Computed values

We ran r2SCAN+D4 on ordered Cd0.75Hg0.25As2 (C222) (remark: doubtful: it includes the strain energy of another functional's geometry) and found that its energy of mixing from CdAs2 and HgAs2 in the I4122 structure is 3.197 meV/atom.